Formula & Symmetry & Case & Method & Result \\
\hline
Pb$_{3}$S$_{2}$Se & No. 164 & - & DFT (PBEsol) & shear modulus (Hill average) 31.99 GPa; Young's modulus (Hill average) 81.01 GPa; elastic constant C11 98.40 GPa; elastic constant C12 29.60 GPa; elastic constant C13 45.08 GPa \\
rock-salt silver chloride & - & +3% axial strain along [001] at fixed cross-section & PET-MAD-S 1.6 (machine-learned potential) & energy relative to the unstrained cell 3.756 meV/atom; uniaxial stress, positive in tension 1.731 GPa \\